First-principles data

Ag3POS3 (Cm) | hybrid DFT (HSE06) | theoretical band gap 1.95 eV
HgPbSe2 (P3m1) | SCAN (remark: doubtful: it includes the strain energy of another functional's geometry) | formation energy -0.34 eV/atom
Pd9MnTa2 (I4/mmm), +2.4% uniaxial strain along [100] | DFT (r2SCAN) (remark: not the ground state) | lattice constant c 23.24 Å | density 12.48 g/cm³ | mean distance to the nearest neighbour 2.748 Å | shortest distance from Pd to its first shell of neighbours 2.738 Å | longest distance from Pd to its first shell of neighbours 2.867 Å | mean transverse strain -0.701 %
C4H5N3O2 (P1) | RS-DDH | theoretical smallest direct gap 4.699 eV